Computed values

TASK run on an O vacancy with added 2 H near the interface of amorphous Al2O3 on amorphous SiO2, 2.6 Å into the amorphous Al2O3 from interface 1 (remark: one site in one model; a metastable level in HSE06; the passivant doesn't stay bonded at the defect; an unsure charge correction; the same calculation in HSE06 missed its lab check) finished: (+4/+3) charge transition level above the VBM of amorphous Al2O3 = 2.86 eV